Q: What does harmonic transition-state theory on rev-vdW-DF2 give for the reaction HCOOH* → CHOH* + O* on Ir(211) precovered with 1.6 (MeCp) per nm² (1.82 nm² cell) (remark: this method missed its lab check on clean surfaces' barriers)?
A: The decadic logarithm of the forward rate coefficient in s⁻¹ at 200 °C is 6.7, the decadic logarithm of the forward rate coefficient in s⁻¹ at 300 °C is 7.7, the decadic logarithm of the forward rate coefficient in s⁻¹ at 400 °C is 8.4 and the 300 °C reverse rate constant per site at unit coverages, log10(k/s⁻¹) is 2.1.

Task: estimate the harmonic transition-state theory on RPBE//rev-vdW-DF2 result for the reaction Rh(CO)* → Rh* + CO* on Rh(100).
Answer: decadic logarithm of the forward rate coefficient in s⁻¹ at 200 °C 11.7, decadic logarithm of the forward rate coefficient in s⁻¹ at 300 °C 11.9, decadic logarithm of the forward rate coefficient in s⁻¹ at 400 °C 12.1 and 300 °C reverse rate constant per site at unit coverages, log10(k/s⁻¹) 10.0

Task: estimate the harmonic transition-state theory on r2SCAN+rVV10//rev-vdW-DF2 result for (CH₃)₂NNH₂* → CH₃N(CH₂)NH₂* + H* on Mo(110) already carrying 10.7 × 10¹⁴ O adatoms/cm² (1.12 nm² cell) (remark: the same calculation in rev-vdW-DF2 missed its lab check on clean surfaces' barriers; the layer rearranges into a higher form than its reference, and a lower one may exist; the layer has a lower arrangement that the search missed; the barrier may be too high, as the path starts above the reactants' lowest state; may be too fast, as any rise to the separated fragments isn't counted).
Answer: decadic logarithm of the forward rate coefficient in s⁻¹ at 200 °C -3.0, decadic logarithm of the forward rate coefficient in s⁻¹ at 300 °C -0.2 and decadic logarithm of the forward rate coefficient in s⁻¹ at 400 °C 1.7

Q: What does harmonic transition-state theory on RPBE//rev-vdW-DF2 give for the reaction Al(C2H5)2Cl* → Al(C2H5)Cl* + C2H5* on Al/Ru-terminated RuAl(110)?
A: The decadic logarithm of the forward rate coefficient in s⁻¹ at 200 °C is 12.0, the decadic logarithm of the forward rate coefficient in s⁻¹ at 300 °C is 12.2, the decadic logarithm of the forward rate coefficient in s⁻¹ at 400 °C is 12.4, the 300 °C reverse rate constant per site at unit coverages, log10(k/s⁻¹) is 10.3 and the log10 of the probability of reaction per surface impingement from the gas at 300 °C is -0.5.